With r2SCAN, we obtain for Rb₂CrMo₃O₁₂ (R3̄m, No. 166) a max. atomic spin moment ms of 1.920 μ_B.